Calculated properties

H2S adsorbate on hydroxylated monoclinic HfO2(-111) with surface densities of 2.3 nm⁻² terminal OH, 2.3 nm⁻² bridging OH and 2.3 nm⁻² H2O, coverage 0.76 per nm², reacted: split into SH (on Hf) and H (on O), 1 S-H bond opened; HSE06-D3//r²SCAN+rVV10 (remark: not checked against measurements; other products may be lower); ΔE_ads, reactive, from the gas phase (exothermic < 0) -0.91 eV
gas-phase dissociation LaH(OMe)2 → LaH(OMe) + OCH3; B2GP-PLYP-D3(BJ)//ωB97X-D3(BJ) (remark: not checked against measurements); BDE(0 K) 4.79 eV
N adsorbed on Al/Ni-terminated NiAl(110), 1.4 N/nm², most stable site; RPBE on rescaled rev-vdW-DF2 geometries (remark: the same calculation in rev-vdW-DF2 missed its lab check on pure metals); energy change on dissociating gaseous NH3 into one N adatom and 3/2 H2(g) (negative if energy is released) 0.96 eV
gallium nitride (GaN), Ge substitutional on Ga paired with H at an interstitial site, total spin moment of 0 μB in the +2 charge state and 1 μB in the +1 charge state, with a metastable structure in the +2 charge state; HSE06 + one-dimensional multiphonon theory (remark: one charge is never the lowest (negative U); the pair isn't bound at some charges; from an extrapolated curve; such values missed their lab check badly, and real capture can be far faster); direct NMP electron capture cross section, 300 K, charge state +2 1.4e-14 cm²; direct NMP electron capture cross section, 150 K, charge state +2 8.4e-16 cm²; direct NMP electron capture cross section, 450 K, charge state +2 3.7e-14 cm²; electron capture coefficient C_n at 300 K by direct multiphonon capture, initial charge state +2 3.7e-07 cm³/s; thermal activation energy of σ_n near 300 K, electron capture at q = +2 0.08 eV
adsorbed Ir cluster of 5 atoms on alpha-cristobalite SiO2 (101) having 4.9 Si-CH3 terminations per nm², minimum-energy piled-up or vertical arrangement; r²SCAN+rVV10; shortest Ir-Ir internuclear distance in the cluster 2.42 Å; shortest adsorbate–H(surface) distance 1.73 Å; net Bader charge of the cluster -0.01 e; Hirshfeld-partitioned net spin moment on the supported cluster 1.0 μB; binding energy of the cluster to the surface, relative to the free cluster in the same frozen geometry (positive if bound) 2.61 eV
fluorinated anatase TiO2(101), with 5.2 terminal F and 5.2 bridging F per nm², etch step *TiF2 + *O + HF(g) + H2O(g) → *TiF2-F + *O-H + H2O(g) (HF splitting its H-F bond over TiF2 and O, with H2O as the proton's relay), simulation cell with a 1.16 nm² cross-section parallel to the surface; ωB97M-V//r²SCAN+rVV10 (remark: not checked against measurements); joint adsorption energy of both molecules prior to reaction, with negative values for bound states -0.72 eV; reaction energy from the separated reactants to the separated products 0.60 eV
N2* dissociation into 2 N* on the Si-terminated IrSi(011) surface (lattice parameters b < a < c); harmonic transition-state theory on RPBE//rev-vdW-DF2 (remark: a much lower path may exist); log10 k_f(200 °C) in s⁻¹ -27.9; log10 k_f(300 °C) in s⁻¹ -21.5; log10 k_f(400 °C) in s⁻¹ -16.9; base-10 logarithm of the per-site reverse rate constant in s⁻¹ at 300 °C and unit coverages 1.5; reactive sticking coefficient at 300 °C (log10) -35.2
H2* on Si-terminated Mo3Si(110); detailed balance with unit sticking on optB88-vdW//rev-vdW-DF2 (remark: the same calculation in rev-vdW-DF2 missed its lab check on binding energies); log10 of the thermal desorption rate constant k_des in s⁻¹ at 200 °C 12.2; log10 of the thermal desorption rate constant k_des in s⁻¹ at 300 °C 12.6; log10 of the thermal desorption rate constant k_des in s⁻¹ at 400 °C 12.9
Al(CH3)Br2(ads) → AlBr2(ads) + CH3(ads) on Mo(321); rev-vdW-DF2 (remark: this method missed its lab check; only an estimate, as no saddle converged; a reactant or product has no intact minimum); apparent activation energy relative to the gas-phase reactant -1.88 eV
monoclinic ZrO2 in P21/c, Ru on Zr's site, charge -2; r2SCAN (remark: such values missed their lab check, which had only other elements); initial-state Zr 3d core-level shift ΔE_B with respect to the perfect crystal for the atom at 3.0 Å from the defect centre -0.39 eV; zirconium 3d initial-state core-level shift (CLS) in binding energy with respect to the pristine crystal, for the one atom with the lower value among 2 inequivalent types 3.3 Å from the center of the defect -0.44 eV; initial-state Zr 3d core-level shift (CLS, binding-energy scale) from pristine bulk for one atom in the shell 3.3 Å from the defect center, higher in value of the shell's 2 site classes -0.34 eV; initial-state Zr 3d core-level shift ΔE_B with respect to the perfect crystal for the atom at 3.4 Å from the defect centre -0.37 eV; initial-state Zr 3d core-level shift ΔE_B with respect to the perfect crystal for the atom at 3.6 Å from the defect centre -0.43 eV; initial-state Zr 3d core-level shift ΔE_B with respect to the perfect crystal for the atom at 3.7 Å from the defect centre -0.51 eV
non-crystalline InGaZnO4, O atom (bonded to 4 Zn; 2.90 Å from the defect) at interstitial H (charge -1; as H on metal; nearest metals Zn at 1.7 Å, In at 1.9 Å, Zn at 2.4 Å, In at 3.1 Å and Ga at 3.5 Å); LAK on r²SCAN geometries (remark: such values missed their lab check; a learned potential made the glass; usually not the lowest form at this charge); ¹⁷O C_Q 2.65 MHz
rhodium (Rh) in Fm-3m, cubic, close-packed ledge of type A, with a fourfold microfacet, on (111)-oriented surfaces, unreconstructed, monatomic step, from vicinal (335), terrace width 8.5 Å; RPBE on rescaled PBEsol geometries (remark: the same calculation in r2SCAN+rVV10 missed its lab check); step formation energy E_step per unit cell along the step 444 meV; step formation energy β per unit length 163.4 meV/Å
aqueous-phase ligand substitution step [Pd(NH3)3(H2O)]²⁺ + NH3 ⇄ [Pd(NH3)4]²⁺ + H2O; r²SCAN-D4/SMD//B3LYP-D4 with no outer waters (remark: the same calculation in ωB97M-V/SMD missed its lab check; the method's mean absolute error on like measurements is 8.8 log units); log stability constant (log₁₀ K) at 25 °C 9.8
C2(ads) → 2 C(ads) on RuAl(100) (Al termination); RPBE//rev-vdW-DF2; barrier height from the adsorbed reactant to the transition state 2.50 eV
NH2/NH-terminated amorphous Si3N4 (4.3 NH2/nm², 4.3 NH/nm²), reaction [C5HF6O2]* + HfCp(NMe2)3 → NMe2* + [C5HF6O2]Hf(C5H5)(NMe2)2 (HfCp(NMe2)3 = (cyclopentadienyl)tris(dimethylamido)hafnium) at a full inhibitor layer of hexafluoroacetylacetone (enol) (bound by Hhfac + NH2* → C5HO2F6* + NH3; 1.7 per nm²), less one molecule per cell,, 1.16 nm² supercell, gas pressure 10 Pa; transition-state theory on r²SCAN+rVV10 (remark: not checked against measurements; a higher saddle may lie on the way; from a constrained structure, not a true saddle; its edge-sharing tetrahedra may be unusually reactive; one patch of a glass that a learned potential made; other bonds change too; the slab has a lower form; with estimated vibrations); lg(A/s⁻¹) for the forward reaction of the adsorbed reactant, T = 250 °C 11.1; base-10 logarithm of the unimolecular rate constant from the adsorbed state in s⁻¹ at 250 °C -10.4
gas-phase dissociative ionization e⁻ + BCl2(dmae) → BCl2 + dmae⁺ (rearranged) + 2 e⁻, dmae: 2-dimethylaminoethoxo; r²SCAN-D4//ωB97X-D3(BJ) (remark: not checked against measurements); reaction threshold energy from thermochemistry at 0 K 10.98 eV